At the HSE06 on r²SCAN+rVV10 geometries level, (Mg, Si)-codoped w-Al₀.₇₅Sc₀.₂₅N with Mg on 4.17% and Si on 4.17% of cation sites (σ = 0, Al₃₂Sc₁₂Si₂Mg₂N₄₈ SQS (one configuration), lowest path found for P reversal of 48 f.u., no constraint on the path) shows a theoretical E_g (at the transition state) of 4.0 eV.

At the r²SCAN+rVV10 level, a gain peak (mostly the O-H stretch of hydrogen-bonded OH bonded to Si; the higher in wavenumber of 2 such) in the infrared difference spectrum (after less before, reacting groups only, field normal to the surface, 20 cm-1 line width) of the step Hf-O-H* + GaMe3 → Hf-O-GaMe2* + CH4 (earlier: HfCl4 binds at O-H and loses Cl as HCl, then H2O replaces the grafted group's Cl with OH, releasing HCl (three times)) on alpha-cristobalite SiO₂ (101) surface carrying 4.9 × 10¹⁴ single silanols/cm² (simulation cell of 1.6 nm²) (remark: such values missed their lab check in r2SCAN+rVV10; the product may have lower forms) shows a harmonic vibrational wavenumber ν̃ of 3440 1/cm.

At the rev-vdW-DF2 level, a stack of MoSe2, MoSe2 and WSe2 (bottom to top) in AbA BcB CaC stacking (registry given bottom first, anions in caps, strained to a shared lattice constant a) (remark: not checked against measurements; sensitive to the choice of valence shells) shows an interlayer binding energy E_b per interface of 22.53 meV/Å².

At the r²SCAN level, Pb on Ga's site in beta-Ga2O3 in C2/m (on the Ga site with 6 O neighbours at a mean 2.00 Å, net spin 0 μB at charge +1 and 1 μB at charge 0) (remark: one charge is never the lowest (negative U)) shows a mass-weighted atomic displacement between the relaxed +1 and 0 charge states of 2.39 amu^½ Å and a maximum atomic displacement between charge states +1 and 0 of 0.18 Å.

At the binary-encounter-Bethe (BEB) theory on G0W0 levels//ωB97X-D3(BJ) level, gaseous YH(tBu)2 (name: bis(tert-butyl)hydridoyttrium) (remark: not checked against measurements) shows an ionization rate constant K_iz for Maxwellian electrons at T_e = 2 eV of 1.9e-15 m³/s, an ionization rate constant K_iz for Maxwellian electrons at T_e = 3 eV of 1.1e-14 m³/s, an ionization rate constant K_iz for Maxwellian electrons at T_e = 5 eV of 5.4e-14 m³/s and an ionization rate constant K_iz for Maxwellian electrons at T_e = 10 eV of 2.4e-13 m³/s.

At the HSE level, a germanium dangling bond with two Si back-bonds and one Ge back-bond near the SiO₂/Si₀.₂₅Ge₀.₇₅(001) interface, Si₀.₂₅Ge₀.₇₅ relaxed (0.9 Å into the Si0.25Ge0.75 from interface 1, total charge 0, reaction: Ge• + H2O → Ge-OH + H) (remark: one path at one site in one model; the released atom ends up bonded, not free; the products have a lower arrangement; not checked against measurements) shows an energy change from the isolated neutral dangling bond and gaseous H₂O to the final state of 0.64 eV.

According to HSE06 ΔSCF on r²SCAN geometries, an In atom (with a share of the trapped electrons; neighbours O at 2.23, 2.24, 2.28, 2.36 and 2.45 Å; nearest metal Zn at 2.61 Å; 3.31 Å from the defect) at interstitial H (charge -1; as a hydroxyl; nearest metals Ga at 2.3 Å, Ga at 2.5 Å, Ga at 2.5 Å, Ga at 2.9 Å and In at 3.3 Å) in amorphous In-Ga-Zn oxide (In:Ga:Zn = 1:4:1) (remark: not checked against measurements; a learned potential made the glass; metals trap two of the electrons, and in HSE06 such forms are almost never as stable as charge +1; includes a lasting rearrangement of the glass; without the cell's charged background, about 0.2 eV higher per unit of positive charge) has an E_B(In 3d) − ⟨E_B(In 3d, defect-free film)⟩ of -0.87 eV.

At the r²SCAN+rVV10//rev-vdW-DF2 level, the reaction Ir(C2H4)2(acac)* → Ir(CH3C(O)CC(CH3)O)(C2H4)2* + H* on Ir(211) precovered with 4.4 Al per nm² (1.82 nm² cell, acac: acetylacetonate) (remark: the same calculation in rev-vdW-DF2 missed its lab check on clean surfaces' barriers; an adsorbed state may be short-lived; the barrier may be far too high, as the path may not begin at the reactant's lowest pose) shows a barrier height from the adsorbed reactant to the transition state of 0.68 eV.